Calculated properties

Within LAK ΔSCF on r2SCAN geometries, a metal with a share of the trapped electrons at an O vacancy holding one H (charge -1; with two electrons trapped on metals) in amorphous oxide of In and Ga in the atomic ratio 3:1 (remark: not checked against measurements; a learned potential made the glass; most sites may ionize in a larger cell; most sites are probably less stable than at charge +1) is found to have a dispersion (1 s.d.) of gallium 2p core-level shifts among the 6 such sites occupied by gallium of 0.29 eV.
Re(Si) in β-silicon nitride (lowest formation energy configuration for each q) was studied in DFT-HSE06 (remark: not checked against measurements), where its (+/0) CTL above the VBM equals 2.17 eV, its pressure derivative of the (+1/0) level position above the valence-band maximum equals 4 meV/GPa and its pressure coefficient of E_C − ε(+1/0) equals 10 meV/GPa.